PBEsol + dilute-defect thermodynamics gives a silicon antisite on the cobalt site (Si_Co) in CoSi2 in Fm-3m (remark: not checked against measurements) an effective (Arrhenius) formation energy at 300 °C (stoichiometric crystal) of 0.51 eV, an effective (Arrhenius) formation energy at 300 °C (0.2 at.% excess Co) of 1.39 eV and an effective (Arrhenius) formation energy at 300 °C (0.2 at.% excess Si) of -0.01 eV. r²SCAN + dilute-defect thermodynamics gives interstitial Si in Pd2Si in P-62m (Si-Si dumbbell on Si's site, oriented about ⟨001⟩) (remark: not checked against measurements; the crystal distorts easily, so it may depend on the cell; may depend on the cell's size) an effective (Arrhenius) formation energy at 300 °C (stoichiometric crystal) of 0.62 eV, an effective (Arrhenius) formation energy at 300 °C (0.2 at.% excess Pd) of 1.66 eV and an effective (Arrhenius) formation energy at 300 °C (0.2 at.% excess Si) of 0.00 eV. RPBE + dilute-defect thermodynamics gives the zirconium self-interstitial (Zr_i) in Zr2Si in I4/mcm (lowest-energy non-dumbbell interstitial found, in an open site) (remark: not checked against measurements) an effective (Arrhenius) formation energy at 300 °C (stoichiometric crystal) of 6.03 eV, an effective (Arrhenius) formation energy at 300 °C (0.2 at.% excess Si) of 6.80 eV and an effective (Arrhenius) formation energy at 300 °C (0.2 at.% excess Zr) of 4.97 eV. r²SCAN + dilute-defect thermodynamics gives Zr vacancy in ZrAl in Cmcm (remark: this method missed its lab check on diffusion in compounds; uses lower magnetic states in which it wasn't relaxed) an effective (Arrhenius) formation energy at 300 °C (stoichiometric crystal) of 3.06 eV, an effective (Arrhenius) formation energy at 300 °C (0.2 at.% excess Al) of 2.38 eV and an effective (Arrhenius) formation energy at 300 °C (0.2 at.% excess Zr) of 3.74 eV. PBEsol + dilute-defect thermodynamics gives a silicon-site vacancy (V_Si) in NiSi in Pnma (remark: the same calculation in r2SCAN missed its lab check on diffusion in compounds) an effective (Arrhenius) formation energy at 300 °C (stoichiometric crystal) of 1.57 eV, an effective (Arrhenius) formation energy at 300 °C (0.2 at.% excess Ni) of 0.71 eV and an effective (Arrhenius) formation energy at 300 °C (0.2 at.% excess Si) of 2.79 eV. r²SCAN + dilute-defect thermodynamics predicts that interstitial Mo in Mo5Si3 in I4/mcm (in an open site, not as a dumbbell, lowest such form found) (remark: not checked against measurements) has an effective (Arrhenius) formation energy at 300 °C (stoichiometric crystal) of 6.16 eV, an effective (Arrhenius) formation energy at 300 °C (0.2 at.% excess Mo) of 5.74 eV and an effective (Arrhenius) formation energy at 300 °C (0.2 at.% excess Si) of 6.80 eV. PBEsol + dilute-defect thermodynamics gives a palladium antisite on the aluminum site (Pd_Al) in Pd2Al3 in P-3m1 (crystallographic orbit of multiplicity 1, site-symmetry group -3m.) (remark: not checked against measurements) an effective (Arrhenius) formation energy at 300 °C (stoichiometric crystal) of 2.91 eV, an effective (Arrhenius) formation energy at 300 °C (0.2 at.% excess Al) of 3.54 eV and an effective (Arrhenius) formation energy at 300 °C (0.2 at.% excess Pd) of 2.14 eV. PBEsol + dilute-defect thermodynamics gives a scandium-site vacancy (V_Sc) in Al3Sc in Pm-3m (remark: the same calculation in r2SCAN missed its lab check on diffusion in compounds) an effective (Arrhenius) formation energy at 300 °C (stoichiometric crystal) of 1.30 eV, an effective (Arrhenius) formation energy at 300 °C (0.2 at.% excess Al) of 0.02 eV and an effective (Arrhenius) formation energy at 300 °C (0.2 at.% excess Sc) of 2.54 eV. r²SCAN + dilute-defect thermodynamics predicts that the ruthenium self-interstitial (Ru_i) in Ru2Al3 in I4/mmm (lowest-energy non-dumbbell interstitial found, in an open site) (remark: not checked against measurements; uses lower magnetic states in which it wasn't relaxed) has an effective (Arrhenius) formation energy at 300 °C (stoichiometric crystal) of 6.39 eV, an effective (Arrhenius) formation energy at 300 °C (0.2 at.% excess Al) of 7.50 eV and an effective (Arrhenius) formation energy at 300 °C (0.2 at.% excess Ru) of 5.28 eV. r²SCAN + dilute-defect thermodynamics predicts that Al on Zr's site in Zr3Al in Pm-3m (remark: not checked against measurements) has an effective (Arrhenius) formation energy at 300 °C (stoichiometric crystal) of 0.86 eV, an effective (Arrhenius) formation energy at 300 °C (0.2 at.% excess Al) of 0.00 eV and an effective (Arrhenius) formation energy at 300 °C (0.2 at.% excess Zr) of 1.72 eV. RPBE + dilute-defect thermodynamics gives the osmium self-interstitial (Os_i) in OsAl in Pm-3m (lowest-energy non-dumbbell interstitial found, in an open site) (remark: not checked against measurements; uses lower magnetic states in which it wasn't relaxed) an effective (Arrhenius) formation energy at 300 °C (stoichiometric crystal) of 5.76 eV, an effective (Arrhenius) formation energy at 300 °C (0.2 at.% excess Al) of 6.27 eV and an effective (Arrhenius) formation energy at 300 °C (0.2 at.% excess Os) of 5.25 eV. PBEsol + dilute-defect thermodynamics gives a platinum-site vacancy (V_Pt) in Pt2Al3 in P-3m1 (remark: the same calculation in r2SCAN missed its lab check on diffusion in compounds) an effective (Arrhenius) formation energy at 300 °C (stoichiometric crystal) of 1.52 eV, an effective (Arrhenius) formation energy at 300 °C (0.2 at.% excess Al) of 0.51 eV and an effective (Arrhenius) formation energy at 300 °C (0.2 at.% excess Pt) of 2.73 eV. r²SCAN + dilute-defect thermodynamics predicts that an aluminum-site vacancy (V_Al) in Al6Re in Cmcm (Wyckoff site with multiplicity 8 and point symmetry m..) (remark: this method missed its lab check on diffusion in compounds) has an effective (Arrhenius) formation energy at 300 °C (stoichiometric crystal) of 1.25 eV, an effective (Arrhenius) formation energy at 300 °C (0.2 at.% excess Al) of 1.42 eV and an effective (Arrhenius) formation energy at 300 °C (0.2 at.% excess Re) of 0.97 eV. RPBE + dilute-defect thermodynamics gives the ruthenium self-interstitial (Ru_i) in RuAl in Pm-3m (ruthenium split-interstitial pair centered on an ruthenium lattice site, approx. ⟨010⟩-oriented) (remark: not checked against measurements; uses lower magnetic states in which it wasn't relaxed) an effective (Arrhenius) formation energy at 300 °C (stoichiometric crystal) of 5.00 eV, an effective (Arrhenius) formation energy at 300 °C (0.2 at.% excess Al) of 5.52 eV and an effective (Arrhenius) formation energy at 300 °C (0.2 at.% excess Ru) of 4.47 eV. PBEsol + dilute-defect thermodynamics predicts that interstitial Al in PdAl in P213 (in an open site, not as a dumbbell, lowest such form found) (remark: not checked against measurements) has an effective (Arrhenius) formation energy at 300 °C (stoichiometric crystal) of 3.84 eV, an effective (Arrhenius) formation energy at 300 °C (0.2 at.% excess Al) of 3.04 eV and an effective (Arrhenius) formation energy at 300 °C (0.2 at.% excess Pd) of 4.63 eV. r²SCAN + dilute-defect thermodynamics predicts that a titanium antisite on the silicon site (Ti_Si) in Ti5Si3 in P6_3/mcm (remark: not checked against measurements; uses lower magnetic states in which it wasn't relaxed) has an effective (Arrhenius) formation energy at 300 °C (stoichiometric crystal) of 1.61 eV, an effective (Arrhenius) formation energy at 300 °C (0.2 at.% excess Si) of 4.17 eV and an effective (Arrhenius) formation energy at 300 °C (0.2 at.% excess Ti) of 0.00 eV. RPBE + dilute-defect thermodynamics gives an aluminum antisite on the nickel site (Al_Ni) in Ni5Al3 in Cmmm (4-fold Wyckoff position with ..2/m symmetry, setting with a < b) (remark: not checked against measurements) an effective (Arrhenius) formation energy at 300 °C (stoichiometric crystal) of 1.20 eV, an effective (Arrhenius) formation energy at 300 °C (0.2 at.% excess Al) of 0.79 eV and an effective (Arrhenius) formation energy at 300 °C (0.2 at.% excess Ni) of 1.62 eV. RPBE + dilute-defect thermodynamics gives interstitial Al in Os2Al3 in I4/mmm (Al-Al dumbbell on Al's site, oriented about ⟨010⟩) (remark: not checked against measurements; uses lower magnetic states in which it wasn't relaxed) an effective (Arrhenius) formation energy at 300 °C (stoichiometric crystal) of 4.80 eV, an effective (Arrhenius) formation energy at 300 °C (0.2 at.% excess Al) of 4.29 eV and an effective (Arrhenius) formation energy at 300 °C (0.2 at.% excess Os) of 5.32 eV. RPBE + dilute-defect thermodynamics gives the titanium self-interstitial (Ti_i) in TiSi2 in Fddd (Si-site Ti-Si dumbbell, minimum-energy dumbbell among those found, axes labelled in order of increasing length (a shortest, c longest)) (remark: not checked against measurements) an effective (Arrhenius) formation energy at 300 °C (stoichiometric crystal) of 3.80 eV, an effective (Arrhenius) formation energy at 300 °C (0.2 at.% excess Si) of 5.67 eV and an effective (Arrhenius) formation energy at 300 °C (0.2 at.% excess Ti) of 2.26 eV. RPBE + dilute-defect thermodynamics predicts that W on Si's site in W5Si3 in I4/mcm (site of multiplicity 4 and symmetry 422) (remark: not checked against measurements) has an effective (Arrhenius) formation energy at 300 °C (stoichiometric crystal) of 1.24 eV, an effective (Arrhenius) formation energy at 300 °C (0.2 at.% excess Si) of 2.19 eV and an effective (Arrhenius) formation energy at 300 °C (0.2 at.% excess W) of 0.88 eV. r²SCAN + dilute-defect thermodynamics predicts that tantalum antisite on the aluminum site paired with aluminum interstitial in Al3Ta in I4/mmm (energetically most favorable configuration among those sampled, TiAl3 prototype, Strukturbericht D0_22) (remark: not checked against measurements) has an effective (Arrhenius) formation energy at 300 °C (stoichiometric crystal) of 6.10 eV, an effective (Arrhenius) formation energy at 300 °C (0.2 at.% excess Al) of 7.50 eV and an effective (Arrhenius) formation energy at 300 °C (0.2 at.% excess Ta) of 5.04 eV. r²SCAN + dilute-defect thermodynamics predicts that a lutetium-site vacancy (V_Lu) in Al3Lu in Pm-3m (remark: this method missed its lab check on diffusion in compounds) has an effective (Arrhenius) formation energy at 300 °C (stoichiometric crystal) of 1.31 eV, an effective (Arrhenius) formation energy at 300 °C (0.2 at.% excess Al) of 0.01 eV and an effective (Arrhenius) formation energy at 300 °C (0.2 at.% excess Lu) of 3.00 eV. PBEsol + dilute-defect thermodynamics predicts that interstitial Ir in IrAl in Pm-3m (Ir-Ir dumbbell on Ir's site, oriented about ⟨101⟩) (remark: not checked against measurements; pairs of vacancies form at almost no cost in this crystal) has an effective (Arrhenius) formation energy at 300 °C (stoichiometric crystal) of 7.83 eV, an effective (Arrhenius) formation energy at 300 °C (0.2 at.% excess Al) of 7.94 eV and an effective (Arrhenius) formation energy at 300 °C (0.2 at.% excess Ir) of 7.72 eV. RPBE + dilute-defect thermodynamics predicts that Al vacancy in Al3V in I4/mmm (site of multiplicity 2 and symmetry 4/mmm, D022 structure) (remark: the same calculation in r2SCAN missed its lab check on diffusion in compounds) has an effective (Arrhenius) formation energy at 300 °C (stoichiometric crystal) of 1.63 eV, an effective (Arrhenius) formation energy at 300 °C (0.2 at.% excess Al) of 2.02 eV and an effective (Arrhenius) formation energy at 300 °C (0.2 at.% excess V) of 1.34 eV.